First-principles data

PBEsol+D3(BJ) gives the (11-20) surface of BaSrCuO2Br (space group R3m) (8.2 Å film) (remark: doubtful: it includes the strain energy of another functional's geometry) a surface energy of 0.78 J/m2.